With r2SCAN+rVV10, we obtain for C$_{24}$H$_{30}$Ho$_{2}$O$_{18}$P$_{6}$ [P$\bar{1}$] a splitting of the top two valence bands of 0.19 eV. Calculations on CoGa$_{5}$Ir$_{6}$ [Immm] with DFT-r2SCAN yield a V/N of 14 Å³ per atom.